In₂B₅N₆P [R3m, no. 160] was studied in PET-MAD-S 1.6 (machine-learned potential), where its single-crystal elastic constant C44 equals 78.07 GPa, its Poisson's ratio (Hill) equals 0.397, its longitudinal sound speed in the polycrystalline material equals 7.303 km s⁻¹, its speed of sound (shear waves, polycrystal) equals 3.020 km s⁻¹ and its elastic Debye temperature θD equals 485.1 K.
YAgSSe [Cmm2] was studied in PBEsol, where its electron effective mass equals 0.33 mₑ.
Hg2CdZnTe4 [I-4] was studied in r2SCAN, where its density ρ equals 6.744 g cm⁻³, its average nearest-neighbor distance equals 2.726 Å, its cell parameter a equals 6.449 Å, its unit cell dimension c equals 12.90 Å and its Hg-site bond length averaged over the 4 nearest neighbours equals 2.846 Å.
O1-NiO2 [P-3m1] (-1.6% uniaxial strain along [1-100]) was studied in HSE06+D3 (remark: doubtful: two programs disagree under rVV10), where its theoretical VBM–CBM gap equals 2.69 eV.
Within PBEsol, SnSi4 [C2/m] (remark: without LO-TO splitting) is found to have an ω_max(Γ) of 488 cm⁻¹.
Within LDA, Cs2Sn2Cl5I [Amm2] is found to have a heat of formation of -1.55 eV/atom.
Within DSH, Rb2YBiS4 [P2/m] (at 4 GPa) is found to have a theoretical VBM–CBM gap of 3.27 eV.
Mg₃Rh₂PdIn₃ [P6̄2m, no. 189] was studied in HISS, where its DOS near EF (about ±0.2 eV) equals 0.324 states/eV per atom.
Within rev-vdW-DF2, Zr₃Pd₄As₄ [I4̄2m, no. 121] is found to have a cell volume per atom of 20.6 Å³ per atom.
CoNi₂Pt₃Cu₆ [C2/m, no. 12] was studied in SevenNet-0 (machine-learned potential), where its heat of formation equals -0.02 eV/atom.
ordered GaAs₀.₇₅Sb₀.₂₅ [P3m1, no. 156] was studied in PBEsol, where its cell volume per atom equals 24.1 Å³ per atom.
Within GAM, MgO2 [Pa-3] (-3% biaxial strain in the (001) plane) is found to have a cell volume per atom of 9.4 Å³ per atom.